When potassium calcium iodide (R3c) is calculated with r2SCAN+rVV10, the mean mass of the heavier carrier is 1.56 mₑ and the ratio of the heavier carrier's mean mass to the lighter one's is 1.25.

When GeS2Sr (P2_1/c) is calculated with r2SCAN+rVV10, the change of the mean refractive index with pressure is 36.40 10⁻³ per GPa, the largest stress-optic coefficient is 79.44 per TPa, the largest acousto-optic figure of merit for longitudinal sound is 82.4 10⁻¹⁵ s³/kg and the largest Brillouin figure n⁷p²/ρv is 2476 10⁻⁹ m² s/kg.

When BaLi2Mg2Si2 (R-3m) (temperature: 300, doping: 20) is calculated with scattering in proportion to the density of states in r2SCAN with spin-orbit coupling, the Seebeck coefficient with 10²⁰ electrons per cm³ at 300 K, with scattering in proportion to the density of states is -47 μV/K and the Seebeck coefficient with 10²⁰ holes per cm³ at 300 K, with scattering in proportion to the density of states is 30 μV/K.

We ran r2SCAN on V6ReGa (Pm-3) and found that its computed band gap is 0.00 eV.